Calculated properties

| formula | system | method | remark | passivation reaction energy (negative if exothermic) exchanging atoms with black P and Ge (Fermi level at mid-gap of Si0.25Ge0.75) [eV] |
|---|---|---|---|---|
| Ge dangling bond (backed by two Ge and one Si) with P in place of the Ge near the interface of SiO2 on relaxed Si0.25Ge0.75(001) | z = 0.5 Å into Si0.25Ge0.75, with z = 0 at interface 2 | HISS | one site in one model; not checked against measurements | -1.07 |